Simulation summary

Compound, Space group, System, Functional, Remark, Surface energy [J/m²], observed
Y₃In₂N₅ (112̄0) surface, R3̄m, 5.2 Å thick, PET-OMat-S (machine-learned potential), -, 1.94, -
baddeleyite-type NbNO (001) surface, P2₁/c, 7.7 Å thick, DFT-LDA, doubtful: it includes the strain energy of another functional's geometry, 2.09, -
rock-salt CdO (001) surface, -, 11.8 Å thick, SevenNet-0 (machine-learned potential), -, 0.52, "CdO (Fm-3m): mean surface energy = 0.5 J/m² (rough surface enthalpy from heat of dissolution of powder, heat of solution calorimetry)"
NiSi2, Fm-3m, "(111) surface, 15.6 Å film", DFT (PBEsol), -, 1.22, -
TaNbC (112̄0) surface, P3m1, 4.7 Å thick, PET-OMAD-S (machine-learned potential), -, 3.26, -
hexagonal close-packed Y (112̄0) surface, -, 5.4 Å thick, DFT (PBE), doubtful: it includes the strain energy of another functional's geometry, 1.01, -
MnSiSb₂ (112̄0) surface, P3m1, 4.0 Å thick, MACE-MPA-0 (machine-learned potential), -, 0.34, -
In₂O₃ (100) surface, C2/m, 11.6 Å thick, DFT (PBEsol), -, 0.88, -
Cd₂ZnS₂Se (112̄0) surface, P3m1, 8.3 Å thick, MACE-MPA-0 (machine-learned potential), -, 0.24, -
CrFeNiCu (110) surface, P4mm, 6.9 Å thick, DFT (PBE), doubtful: it includes the strain energy of another functional's geometry, 2.13, -
W2MoSi6, C222, "(001) surface, 13.3 Å film", rSCAN, doubtful: it includes the strain energy of another functional's geometry, 2.09, -
ordered PtSn₀.₅Si₀.₅ (100) surface, Pmn2₁, 5.4 Å thick, PET-MAD-S 1.6 (machine-learned potential), -, 1.31, -
AgGaO₂ (112̄0) surface, P3m1, 6.2 Å thick, DFT-LDA, -, 0.35, -
Pb₃C₂Ge (112̄0) surface, P3m1, 6.0 Å thick, DFT (PBE), -, -0.32, -
ordered Hf₀.₂Zr₀.₈Se₂ (101̄1) surface, R3̄m, 8.5 Å thick, r2SCAN+SOC, doubtful: it includes the strain energy of another functional's geometry, -0.03, -
MgCuAs (001) surface, P4/nmm, 6.2 Å thick, PET-MAD-S 1.6 (machine-learned potential), -, 0.72, -
Y₄InN₅ (010) surface, Immm, 9.7 Å thick, optB88-vdW, doubtful: it includes the strain energy of another functional's geometry, 1.16, -
ZnSnO3, C2/m, "(001) surface, 17.7 Å film", PBE+D3(BJ), doubtful: it includes the strain energy of another functional's geometry, 0.95, -
Ba₂Te₃ (110) surface, I4₁md, 9.4 Å thick, WC, doubtful, 0.49, -
rock-salt HfN (110) surface, -, 11.3 Å thick, DFT (PBE), -, 2.66, -
Sc₂TiSiO₇ (010) surface, Cm, 13.1 Å thick, DFT (PBE), -, 1.16, -
L12 TiPd₃ (111) surface, -, 4.5 Å thick, DFT (PBE), doubtful: it includes the strain energy of another functional's geometry, 1.53, -
Ga3AlP3As, R3m, "(11-20) surface, 9.7 Å film", DFT (PBEsol), -, 0.85, -
In₂AlPAs₂ (112̄0) surface, P3m1, 4.2 Å thick, MACE-MPA-0 (machine-learned potential), -, 0.47, -
inverse Heusler Mn₂RuSi (110) surface, -, 8.1 Å thick, DFT (PBE), doubtful: it includes the strain energy of another functional's geometry, 2.61, -
GaAlP2, P3m1, "(11-20) surface, 9.6 Å film", DFT (r2SCAN), -, 0.88, -
SnPbSeTe (100) surface, P4/nmm, 8.8 Å thick, DFT (PBEsol), -, 0.32, -
Fe2Ni, P-3m1, "(0001) surface, 7.2 Å film", DFT (PBEsol), -, 2.58, -
GeSiO4, Pmn21, "(100) surface, 4.2 Å film", DFT (PBE), doubtful: it includes the strain energy of another functional's geometry, 2.14, -
TiTa2NbO8, Imm2, "(010) surface, 3.4 Å film", MACE-MPA-0 (machine-learned potential), -, 1.10, -
SnSb (100) surface, P4/mmm, 12.4 Å thick, PW91, doubtful: it includes the strain energy of another functional's geometry, 0.37, -
Al₂BAs₃ (112̄0) surface, P3m1, 3.8 Å thick, DFT (PBEsol), -, 0.53, -